| formula | case | functional | remark | change in adsorption energy relative to the clean surface (positive = weaker binding) [eV] |
|---|---|---|---|---|
| NO* on Mo(110) at an acac precoverage of 2.3 nm⁻² | 1.75 nm² cell, acac: acetylacetonate | r2SCAN+rVV10//rev-vdW-DF2 | the same calculation in rev-vdW-DF2 missed its lab check on clean surfaces; the layer has a lower arrangement that the search missed; the clean surface's cell may differ in width | 0.17 |
| HI* on Rh(111) at an acac precoverage of 1.9 nm⁻² | 1.57 nm² cell, acac: acetylacetonate | RPBE//rev-vdW-DF2 | the same calculation in rev-vdW-DF2 missed its lab check on clean surfaces; an adsorbed state may be short-lived; the clean surface's cell may differ in width | 0.30 |
| H₂ on PF₃-precovered Ru(0001) (2.9 PF₃/nm²) | 1.02 nm² of surface per periodic cell | optB88-vdW//rev-vdW-DF2 | the same calculation in rev-vdW-DF2 missed its lab check on clean surfaces; it may split as it lands | -0.02 |